{"compound": "Sr2Ir2In3 intermetallic", "space_group": "C2/m, #12", "method": "r2SCAN", "44 component of the elastic stiffness tensor in Voigt notation [GPa]": 66.5, "55 component of the elastic stiffness tensor in Voigt notation [GPa]": 33.1, "66 component of the elastic stiffness tensor in Voigt notation [GPa]": 29.2, "15 component of the elastic stiffness tensor in Voigt notation [GPa]": 1.6, "25 component of the elastic stiffness tensor in Voigt notation [GPa]": 10.9, "35 component of the elastic stiffness tensor in Voigt notation [GPa]": 16.5}